DFT results

amorphous InGaZnO4 (cooled at 270 K/ps), O atom (bonded to 2 In, 1 Ga and 1 Zn; 3.30 Å from the defect) at interstitial H (charge -1; as H on metal; nearest metals In at 1.8 Å, Zn at 2.0 Å, Zn at 2.5 Å, Ga at 3.2 Å and Zn at 3.2 Å); HSE06 on r2SCAN geometries (remark: such values missed their lab check; a learned potential made the glass; usually not the lowest form at this charge; includes a lasting rearrangement of the glass; the sign means little, as η is near 1); ¹⁷O C_Q: 1.72 MHz